Calculated properties

r²SCAN predicts that cadmium telluride (CdTe) [F-43m] (in compression along [111], other stresses relaxed) has a distance between the Cd-Te neighbours that the load stretches most (at 0% compressive strain) of 2.838 Å, a distance between the Cd-Te neighbours that the load stretches most (at 0.8% compressive strain) of 2.836 Å, a distance between the Cd-Te neighbours that the load stretches most (at 2% compressive strain) of 2.834 Å, a distance between the Cd-Te neighbours that the load stretches most (at 4% compressive strain) of 2.830 Å, a distance between the Cd-Te neighbours that the load stretches most (at 6% compressive strain) of 2.828 Å and a distance between the Cd-Te neighbours that the load stretches most (at 8% compressive strain) of 2.827 Å.